First-principles data

When the reaction [CHO2]* + MoCl5 → Cl* + [CHO2]MoCl4* at a full inhibitor layer of HCOOH (bound by HCOOH + OH* → CHO2* + H2O; 4.5 per nm²), less one molecule per cell, on amorphous Al<sub>2</sub>O<sub>3</sub> with 7.2×10¹⁴ OH/cm² (lateral cell area 1.11 nm², under 10 Pa of gas) is calculated with transition-state theory on optB88-vdW//r2SCAN+rVV10 (remark: not checked against measurements; one patch of a glass that a learned potential made; other bonds change too; the product can fall back, so it assumes a further step that takes 1 s; the slab has a lower form; with estimated vibrations), the log10 of the site-normalised net rate (s⁻¹) at 250 °C, parallel reactions not considered is -12.3, the log10 of the site-normalised net rate (s⁻¹) at 400 °C, parallel reactions not considered is -11.3 and the log10 of the site-normalised net rate (s⁻¹) at 550 °C, parallel reactions not considered is -11.7.

When the reaction O-H* + MoCl5 → O-MoCl4* + HCl on TiN(111) capped by 1 ML O in the next-layer N positions, with one in three O bearing H (lateral cell area 0.93 nm², under 10 Pa of gas) is calculated with transition-state theory on optB88-vdW//r2SCAN+rVV10 (remark: r2SCAN+rVV10 missed its lab check on sticking probabilities; includes a rearrangement of the surface; the saddle may be that of another motion), the log10 of the site-normalised net rate (s⁻¹) at 150 °C, parallel reactions not considered is 2.7, the log10 of the site-normalised net rate (s⁻¹) at 250 °C, parallel reactions not considered is 4.1, the log10 of the site-normalised net rate (s⁻¹) at 350 °C, parallel reactions not considered is 4.1 and the log10 of the site-normalised net rate (s⁻¹) at 450 °C, parallel reactions not considered is 4.1.

When the reaction [S]* + SiH3(NiPr2) → NiPr2* + [S]SiH3 (SiH3(NiPr2) = (diisopropylamino)silane) at a full inhibitor layer of butanethiol (bound by BuSH → C4H9* + S* + ½ H2; 2.7 per nm²) on clean W(110) surface (lateral cell area 1.48 nm², under 10 Pa of gas) is calculated with transition-state theory on optB88-vdW//r2SCAN+rVV10 (remark: not checked against measurements; from a constrained structure, not a true saddle; the final products' energy is unknown; with estimated vibrations), the log10 of the site-normalised net rate (s⁻¹) at 150 °C, parallel reactions not considered is -37.8, the log10 of the site-normalised net rate (s⁻¹) at 250 °C, parallel reactions not considered is -28.7 and the log10 of the site-normalised net rate (s⁻¹) at 350 °C, parallel reactions not considered is -24.2.

When the reaction O-H* + HfCp2Cl2 → O-Hf(C5H5)Cl2* + CpH (HfCp2Cl2 = dichlorobis(cyclopentadienyl)hafnium) at a full inhibitor layer of acetic acid (bound by AcOH + OH* → C2H3O2* + H2O; 3.4 per nm²) on amorphous SiO<sub>2</sub> with 4.1×10¹⁴ OH/cm² (lateral cell area 1.45 nm², under 10 Pa of gas) is calculated with transition-state theory on optB88-vdW//r2SCAN+rVV10 (remark: not checked against measurements; a spectator ligand has slipped on or left its metal; one patch of a glass that a learned potential made; the slab has a lower form; with estimated vibrations), the log10 of the site-normalised net rate (s⁻¹) at 150 °C, parallel reactions not considered is -29.5, the log10 of the site-normalised net rate (s⁻¹) at 250 °C, parallel reactions not considered is -24.5 and the log10 of the site-normalised net rate (s⁻¹) at 350 °C, parallel reactions not considered is -21.0.

We ran transition-state theory on ωB97M-V//r2SCAN+rVV10 on the reaction O-H* + Ru(EtCp)2 → O-Ru(EtCp)* + EtCpH (Ru(EtCp)2 = bis(ethylcyclopentadienyl)ruthenium) at a full inhibitor layer of 3-hexyne (bound by hexyne + H* → C6H11*; 2.5 per nm²) on amorphous HfO<sub>2</sub> with 6.7×10¹⁴ OH/cm² (lateral cell area 1.19 nm², under 10 Pa of gas) (remark: not checked against measurements; from a constrained structure, not a true saddle; one patch of a glass that a learned potential made; with estimated vibrations) and found that its log10 of the site-normalised net rate (s⁻¹) at 150 °C, parallel reactions not considered is -25.6, its log10 of the site-normalised net rate (s⁻¹) at 250 °C, parallel reactions not considered is -21.1 and its log10 of the site-normalised net rate (s⁻¹) at 350 °C, parallel reactions not considered is -18.0.

We ran transition-state theory on optB88-vdW//r2SCAN+rVV10 on the reaction [C7H5O]* + Ru(EtCp)2 → EtCp* + [C7H5O]Ru(EtCp)* (Ru(EtCp)2 = bis(ethylcyclopentadienyl)ruthenium) at a full inhibitor layer of benzaldehyde (bound by benzaldehyde → C7H5O* + ½ H2; 2.5 per nm²), less one molecule per cell, on clean Ru(0001) surface (lateral cell area 1.57 nm², under 10 Pa of gas) (remark: not checked against measurements; the product can fall back, so it assumes a further step that takes 1 s; with estimated vibrations) and found that its log10 of the site-normalised net rate (s⁻¹) at 150 °C, parallel reactions not considered is -23.7, its log10 of the site-normalised net rate (s⁻¹) at 250 °C, parallel reactions not considered is -21.5 and its log10 of the site-normalised net rate (s⁻¹) at 350 °C, parallel reactions not considered is -20.4.

We ran transition-state theory on HSE06-D3(BJ)//r2SCAN+rVV10 on the reaction [C2H3O2]* + Ti(NMe2)4 → NMe2* + [C2H3O2]Ti(NMe2)3 (Ti(NMe2)4 = tetrakis(dimethylamido)titanium) at a full inhibitor layer of acetic acid (bound by AcOH + NH2* → C2H3O2* + NH3; 4.3 per nm²), less one molecule per cell, on amorphous Si<sub>3</sub>N<sub>4</sub>, surface groups: 4.3 NH<sub>2</sub>/nm² + 4.3 NH/nm² (lateral cell area 1.16 nm², under 10 Pa of gas) (remark: not checked against measurements; its edge-sharing tetrahedra may be unusually reactive; one patch of a glass that a learned potential made; the slab has a lower form; with estimated vibrations) and found that its log10 of the site-normalised net rate (s⁻¹) at 150 °C, parallel reactions not considered is -31.2, its log10 of the site-normalised net rate (s⁻¹) at 250 °C, parallel reactions not considered is -26.1 and its log10 of the site-normalised net rate (s⁻¹) at 350 °C, parallel reactions not considered is -22.5.